{"compound": "gaseous SnMeBr2", "system": "name: dibromo(methyl)tin", "method": "binary-encounter-Bethe (BEB) theory on G0W0 levels//ωB97X-D3(BJ)", "remark": "not checked against measurements", "total electron-impact ionization cross section at 70 eV [Å²]": 16.1, "total electron-impact ionization cross section at 100 eV [Å²]": 14.9, "total electron-impact ionization cross section at 200 eV [Å²]": 11.0, "total electron-impact ionization cross section at 500 eV [Å²]": 6.11, "total electron-impact ionization cross section at 1000 eV [Å²]": 3.61}
{"compound": "Ni2Al3", "space_group": "P-3m1", "system": "Sc on Al's site, the lowest of the inequivalent sites", "method": "RPBE on r2SCAN geometries", "remark": "not checked against measurements", "solution energy (against bulk Sc and bulk Al) [eV]": 0.66}
{"compound": "SiHCl2 adsorbed on Ru/Si-terminated CsCl-type RuSi(110) precovered with 2.1 tmm per nm²", "system": "0.97 nm² cell, tmm: trimethylenemethane", "method": "optB88-vdW//rev-vdW-DF2", "remark": "the same calculation in rev-vdW-DF2 missed its lab check on clean surfaces", "formation energy (against HCl(g), SiH4(g) and H2(g)) [eV]": -3.17, "change in adsorption energy from the clean surface (positive if weaker) [eV]": -0.11}
{"compound": "short-circuited Ni(111)/HfO2(111)/Ni(111) capacitor with the film in the ferroelectric Pca2_1 phase", "system": "6 cation layers, mismatch taken up by straining the fcc Ni, abrupt interfaces, no domain walls, P = 0 taken at cubic fluorite", "method": "PBEsol on r2SCAN+rVV10 geometries", "remark": "the same calculation in HSE06 missed its lab check", "electron barrier (interface that the polarization points away from) [eV]": 1.77, "electron barrier (interface that the polarization points toward) [eV]": 1.80, "hole barrier (interface that the polarization points away from) [eV]": 2.58, "hole barrier (interface that the polarization points toward) [eV]": 2.56}
{"compound": "zinc–oxygen bond breaking in Zn(OH)(H2O)2–OSn(OH)3 on reaction with H3PO4 in water (cluster model of an oxide of indium, gallium, zinc or tin, for example IGZO or ITO)", "system": "1 M etchant, 3 more waters treated explicitly, bond from the metal to the incoming group forms first", "method": "ωB97M-V/SMD//B3LYP-D4", "remark": "this method missed its lab check; the metal has fewer neighbors than in many solids, so may react far more easily than its film; the metal may hold too few waters; ωB97M-V's barriers on metals are below measured ones; forms with a further bridge, which can be much lower, were left out", "Gibbs energy barrier at 25 °C (largest rise from the reactants or any minimum reached first) [kJ/mol]": 16.6, "log10 of the Eyring rate per bond in s⁻¹ (25 °C, 1 mol/L of etchant)": 9.9}
{"compound": "quartz-type germanium oxide", "system": "point defect Se_O", "method": "HSE06 hybrid DFT", "remark": "the host's gap may be too narrow", "transition level above valence band (+3/+2) [eV]": 1.19, "transition level below conduction band (+3/+2) [eV]": 4.40, "transition level above valence band (+2/+1) [eV]": 1.56, "transition level below conduction band (+2/+1) [eV]": 4.02, "transition level above valence band (+1/0) [eV]": 2.09, "transition level below conduction band (+1/0) [eV]": 3.50}
{"compound": "Sb-substituted Si3Ge (P-4m2, 0.521% of Si atoms replaced, dopant density 1.9×10²⁰ cm⁻³)", "system": "long-range-ordered alloy, q = 0 dopant with periodic images, nearest neighbors 2 Si and 2 Ge, r2SCAN lattice of the undoped host, site point group mm2, no SOC", "method": "TASK on r2SCAN geometries", "remark": "not checked against measurements; another form is close in energy, and other methods may prefer it", "dopant scattering potential for electrons (rms matrix element times cell volume, between states 0.40 Å⁻¹ apart and 0.20 eV from the band edge) [eV Å³]": 41}
{"compound": "alpha-Al2O3", "space_group": "R-3c", "system": "La on Al's site next to Y on Al's site, charge 0, atom: O with 2 Al at 1.80 to 1.92 Å, 1 La at 2.15 Å and 1 Y at 2.22 Å, 2.1 Å from the defect", "method": "r2SCAN meta-GGA", "Bader charge of O (ground state) [e]": -1.52, "change in the Bader charge of O (from the perfect crystal) [e]": 0.15}
{"compound": "diamond-cubic germanium", "system": "(Al_Ge + N_Ge) complex, at the measured lattice, charge -1, spin 1/2, about Cs symmetry, nucleus: Ge with 4 Ge at 2.45 Å, 4.06 Å from the atom with the most spin", "method": "HSE06 hybrid DFT", "remark": "this charge is never the stable one", "net spin on the atom (in its Voronoi cell) [electrons]": 0.032, "net s spin on the atom (in its PAW sphere) [electrons]": 0.004, "net p spin on the atom (in its PAW sphere) [electrons]": 0.013, "net d spin on the atom (in its PAW sphere) [electrons]": 0.001}
{"compound": "interstitial manganese within the layer of free-standing single-layer 2H-MoSe2", "method": "HSE06 hybrid DFT", "remark": "the same atoms are lower as another defect; such sites, shapes and spins missed their lab check", "distance from the Mn atom to its nearest neighbour, Mo (charge +1) [Å]": 2.31, "Bader charge of the Mn atom (charge +1) [e]": 0.66, "net spin moment (charge 0) [μB]": 3, "distance from the Mn atom to its nearest neighbour, Mo (charge 0) [Å]": 2.31, "Bader charge of the Mn atom (charge 0) [e]": 0.67, "distance from the Mn atom to its nearest neighbour, Se (charge -1) [Å]": 2.33}
{"compound": "molybdenum", "space_group": "Im-3m", "system": "Cu_Mo–F_Mo pair (with F off-center), supercell with 108 lattice sites", "method": "r2SCAN meta-GGA", "remark": "not checked against measurements; may include binding to the vacancy beside F; the interaction reaches far, so further shells and periodic images may matter; only an order of magnitude, with no vibrational entropy", "log10 of the equilibrium pairing constant (the pairs' concentration over the product of the lone atoms', all per host atom, in dilute solution at 100 °C)": 8.1, "log10 of the equilibrium pairing constant (the pairs' concentration over the product of the lone atoms', all per host atom, in dilute solution at 400 °C)": 4.8}
{"compound": "reaction AlH3(N(CH3)3)* → AlH3* + N(CH3)3* on Al-terminated γ-TiAl(110) precovered with 3.7 CH3CH(CH3)O per nm²", "system": "lateral cell area: 1.37 nm²", "method": "rev-vdW-DF2", "remark": "this method missed its lab check on clean surfaces' barriers; the layer rearranges into a higher form than its reference, and a lower one may exist; it may split as it lands; the search may have missed a lower arrangement of the layer; the barrier may be far too high, as the top wasn't joined to the reactant; no saddle, as the path falls straight to the products", "energy of the proposed path's top above the adsorbed reactant [eV]": 0.80}
{"compound": "calcium difluoride", "space_group": "Fm-3m", "system": "(V_F + V_F) complex, minimum-energy configuration at every charge state", "method": "HSE06 hybrid DFT", "remark": "a doubtful electronic state; not checked against measurements", "transition level above valence band (0/-1) [eV]": 8.55, "pressure coefficient of the transition level's height above the valence band (0/-1) [meV/GPa]": 43, "pressure coefficient of the transition level's depth below the conduction band (0/-1) [meV/GPa]": 33}
{"compound": "adsorbate-free In0.5Ga0.5As(110)", "system": "etch step *AsH + HF(g) → F (on 1 Ga) + *AsH-H (HF splitting its H-F bond; once the site has reacted with 1 HF), 1.46 nm² slab model", "method": "HSE06-D3(BJ)//r2SCAN+rVV10", "remark": "not checked against measurements; a lower path may exist; the alloy is an ordered stand-in", "activation barrier (from the adsorbed state) [eV]": 1.45, "transition-state energy (relative to the separated reactants) [eV]": 0.46, "reverse barrier [eV]": 0.30}
{"compound": "zb-ZnO with 8.33% S on the anion sublattice", "system": "σ = 0, Zn48O44S4 supercell", "method": "DFT-LDA", "remark": "not checked against measurements", "energy relative to the wurtzite phase [meV per formula unit]": 14.7}
{"compound": "hydroxylated hexagonal La2O3(0001) surface with 10.0 OH/nm²", "system": "band of the Hf-O stretch of OH bonded to Hf and two La (mixed with the skeletal bend at La bonded to eight O; bend of OH bonded to three La; one mode per cell) at the reacting site before the step O-H* + O-HfCl3* → (O)2HfCl2* + HCl (earlier: HfCl4 binds at O-H and loses Cl as HCl), A_cell = 1.2 nm²", "method": "r2SCAN+rVV10", "remark": "such values missed their lab check in r2SCAN+rVV10; one of several forms of this termination", "harmonic wavenumber [cm-1]": 471}
{"compound": "amorphous In-Zn oxide (In:Zn = 1:2)", "system": "Zn atom (bonded to 4 O at 1.91 to 2.01 Å), defect-free, quenched sample 5", "method": "r2SCAN meta-GGA", "remark": "such values missed their lab check; a learned potential made the glass", "quadrupole coupling C_Q of ⁶⁷Zn [MHz]": -18.6, "field-gradient asymmetry η": 0.27}
{"compound": "interstitial H atom near the interface of In0.5Ga0.5As strained in-plane to InP(001)", "system": "distance 3.1 Å into In0.5Ga0.5As from interface 1, bonding: 1 As at q = +1, 1 Ga at q = -1", "method": "HSE06 hybrid DFT", "remark": "one site in one model; its depth differs with its charge; this method missed its lab check", "effective correlation energy U (charge 0) [eV]": -0.63}
{"compound": "Rh interstitial in a-GeSe2", "system": "ensemble mean over amorphous models, lowest-energy site in each", "method": "DD-PBE0 on r2SCAN geometries", "remark": "not checked against measurements; a learned potential made the glass; the guest binds to a flaw of the glass in some cells; an electronic state is unsure", "transition level above valence band (+1/0) [eV]": 1.04, "transition level above valence band (0/-1) [eV]": 1.17}
{"compound": "β-Si3N4(0001) with 6.0 OH and 6.0 NH per nm²", "system": "etch step (*N)2(*NH)SiF + HF(g) + NH3(g) → (*N)2SiF2···*NH2 + NH3(g) (HF adding across the Si-N back bond (to *NH), with NH3 as the proton's relay), 1.50 nm² cell", "method": "ωB97M-V//r2SCAN+rVV10 with a CCSD(T) cluster correction", "remark": "not checked against measurements; the surface is metastable, as it has a lower form", "reaction energy (from the separated reactants to the separated products) [eV]": 0.36, "reaction energy (from the separated reactants to the adsorbed products, before desorption) [eV]": -0.38, "desorption energy of the gaseous product [eV]": 0.74}
{"compound": "H adsorbed on Ru(10-10)", "system": "weakest-bound of 10 H_ads per cell (14.4 nm⁻²), lowest-energy site, the rest coadsorbed", "method": "rev-vdW-DF2", "largest displacement of a host atom (in the cell, from all its H atoms together) [Å]": 0.11, "strain energy of the host lattice (in the cell, from all its H atoms together) [eV]": 0.24}
{"compound": "amorphous indium gallium zinc oxide with an atomic ratio of In:Ga:Zn = 1:4:1", "system": "O atom (bonded to 1 In and 2 Ga; 3.43 Å from the defect) at interstitial H (charge -1; as H on metal; nearest metals In at 1.9 Å, In at 2.1 Å, Ga at 2.8 Å, In at 3.0 Å and Ga at 3.0 Å)", "method": "HSE06 on r2SCAN geometries", "remark": "such values missed their lab check; a learned potential made the glass; usually not the lowest form at this charge", "quadrupole coupling C_Q of ¹⁷O [MHz]": 5.28}
{"compound": "CHCNH2(a) → CHCNH(a) + H(a) on CoSi2(110)-Co/Si", "method": "harmonic transition-state theory on RPBE//rev-vdW-DF2", "log10 of the forward rate constant in s⁻¹ (200 °C)": -1.3, "log10 of the forward rate constant in s⁻¹ (300 °C)": 1.1, "log10 of the forward rate constant in s⁻¹ (400 °C)": 2.8, "log10 of the backward rate constant in s⁻¹ (300 °C, per site at unit coverages)": 4.8, "log10 of the reaction probability per collision from the gas (300 °C)": -0.1}
{"compound": "clean W(110) surface", "system": "etch step CF4(g) → CF2 (on 1 W) + 2 F (each on 1 W) (CF4 breaking its C-F bond), A = 1.13 nm² per surface cell", "method": "RPBE//r2SCAN+rVV10", "remark": "not checked against measurements", "activation barrier (from the adsorbed state) [eV]": 1.27, "transition-state energy (relative to the separated reactants) [eV]": 1.41, "reverse barrier [eV]": 3.31, "overall barrier (largest rise from any state to a later one) [eV]": 1.41}
{"compound": "diamond (100) surface, initially bare with (2×1) symmetric dimers, with 2.0 × 10¹⁴ Cl atoms/cm² adsorbed", "system": "reaction Cl(g) → Cl(surface), A = 1.01 nm² per surface cell", "method": "r2SCAN+rVV10", "remark": "this method missed its lab check on metals; r2SCAN+rVV10's magnetism here may be an artefact", "mean reaction energy (from zero up to this coverage) [eV]": -3.58}
{"compound": "SnAg3", "space_group": "Pmmn", "system": "D0ₐ-type (b < c < a), shear on the (010) plane in the [001] direction, all other stresses relaxed to zero", "method": "r2SCAN meta-GGA", "lowest phonon frequency (over a small supercell's wavevectors without the translations, negative if imaginary, at 9.6% shear strain) [THz]": 1.57}
{"compound": "clean Rh(111) surface", "system": "C atom (bonded to 3 H, and to 3 Rh of the surface) of intact adsorbed CH3, θ = 1.01 nm⁻²", "method": "PBEsol ΔSCF on r2SCAN+rVV10 geometries", "remark": "not checked against measurements", "core-level C 1s binding-energy shift (relative to C bonded to 4 H in gaseous CH4, after adding the adsorbate-free surface's work function) [eV]": -1.42}
{"compound": "zinc-blende ZnTe", "system": "boron at the zinc position, defect charge +1, conc. 1E20 cm-3, temp. 300 K, relaxation-time approx., w/o free-carrier scattering", "method": "r2SCAN + T-matrix and Boltzmann transport", "remark": "this method missed its lab check on dopants that give free carriers; the defect's scattering is probably a little low", "phonon frequency (below which 50% of the heat is carried) [THz]": 0.91, "phonon mean free path (below which 50% of the heat is carried) [nm]": 440}
{"compound": "Hf0.5Zr0.5O2-on-SiO2 dielectric stack on the (001) surface of silicon", "system": "O vacancy (charge 0; 0.1 Å into the amorphous SiO2 from the Si/SiO2 interface at the channel's upper face; nearest its centre are Si at 1.3 Å, Si at 1.3 Å and O at 2.2 Å) in a stack", "method": "PBEsol on HSE06 geometries", "remark": "atoms' shifts narrowly missed their lab check; one small model of the interface", "initial-state Si 2p binding-energy shift caused by the defect (mean over 2 atoms 1.3 Å from the defect's centre) [eV]": -0.17, "initial-state O 1s binding-energy shift caused by the defect (one atom 2.2 Å from the defect's centre) [eV]": 0.12, "initial-state O 1s binding-energy shift caused by the defect (one atom 2.3 Å from the defect's centre) [eV]": 0.11, "initial-state Si 2p binding-energy shift caused by the defect (mean over 2 atoms 3.1 Å from the defect's centre) [eV]": 0.08, "initial-state Si 2p binding-energy shift caused by the defect (mean over 2 atoms 3.2 Å from the defect's centre) [eV]": 0.11, "initial-state Si 2p binding-energy shift caused by the defect (one atom 3.5 Å from the defect's centre) [eV]": 0.04}
{"compound": "AlN(0001), with three F for every four top Al atoms", "system": "surface Al atom (bonded to F and 3 N; 1.7 Å below the adsorbate-free surface's top heavy atom; one of 2 alike) beside intact adsorbed WF6, coverage 1.00 per nm²", "method": "r2SCAN ΔSCF on r2SCAN+rVV10 geometries", "remark": "its lab check passed, but had no case like this; the slab has an unscreened polarization field; the slab's own field lowers the top's lines by roughly 0.55 eV against the substrate's; its calibration, in a metal, may not carry over; a bond of the surface opens", "core-level Al 2p3/2 binding energy (from the vacuum level of the adsorbate-free surface, calibrated to one measured line) [eV]": 79.70}
{"compound": "Nd-doped m-HfO2 (P21/c), 6.25 cat% Nd, with 1.56% compensating O vacancies", "system": "Hf30Nd2O63 SQS supercell, one configuration, matched to the polar phase's (001) plane at 0% biaxial strain, own lowest-energy orientation", "method": "DFT-LDA", "remark": "not checked against measurements", "mean static permittivity (at fixed strain)": 17.7, "static permittivity normal to the film (at fixed strain, with its long axis along the film's normal and its twofold axis in the film's plane)": 14.9, "mean optical permittivity": 4.98, "lowest principal static permittivity (at fixed strain)": 14.7, "middle principal static permittivity (at fixed strain)": 18.8, "highest principal static permittivity (at fixed strain)": 19.7}
{"compound": "aqueous hydrolytic cleavage of the Si-O bond of SiF3-OSi(OH)3 (SiO2 cluster model) with acetic acid assistance", "system": "microsolvated by 3 extra waters, 1 mol/L etchant, associative route", "method": "LC-ωPBE-D3(BJ)/SMD//B3LYP-D4", "remark": "this method missed its lab check; the change with temperature is unreliable; a lower path may exist", "log10 of the Eyring rate per bond in s⁻¹ (80 °C, 1 mol/L of etchant)": 5.9}